r2SCAN predicts that the (101) surface of D022 VAl3 (space group I4/mmm) (ending in Al over Al and V and, on the other side, ending in Al over V) has a mean E_surf of 2.28 J/m^2 and a mean tensile surface stress τ (in-plane average) of 1.8 N/m.
r2SCAN gives the (110) surface of PrFeGe3 (space group I4mm) (ending in 2 Ge over PrFeGe and, on the other side, ending in PrFeGe over 2 Ge) a mean E_surf of 1.08 J/m^2 and a mean tensile surface stress τ (in-plane average) of 0.0 N/m.
r2SCAN predicts that the (001) surface of SrMgIn3 (space group I-4m2) (ending in half a plane of Sr over In) has a mean E_surf of 0.80 J/m^2 and a mean tensile surface stress τ (in-plane average) of 0.9 N/m.
r2SCAN gives L10 FePd(100) surface (space group P4/mmm) (outermost layer Fe, subsurface Pd and, on the other side, outermost layer Pd, subsurface Fe) a mean E_surf of 1.94 J/m^2 and a mean tensile surface stress τ (in-plane average) of 0.4 N/m.